Computed values

Within r2SCAN on HSE06 geometries, Be on Al's site next to Mg on Al's site in wurtzite AlN (space group P63mc) (charge -1, spin 1/2, about Cs symmetry, nucleus: Al with 4 N at 1.87 to 1.90 Å, 1.9 Å from the atom with the most spin, mean of 2 alike) is found to have a ²⁷Al quadrupolar coupling constant of 3.20 MHz and a spin density integrated over the atom's Voronoi cell of -0.003 electrons.

Within DD-PBE0 on HSE06 geometries, the C–C complex (C_Al–C_O) in α-aluminum(III) oxide (charge 0, spin 1/2, about C1 symmetry, nucleus: Al with 5 O at 1.83 to 1.98 Å and 1 C at 2.23 Å, 2.23 Å from the atom with the most spin) is found to have a ²⁷Al quadrupolar coupling constant of 3.25 MHz and a spin density integrated over the atom's Voronoi cell of 0.026 electrons.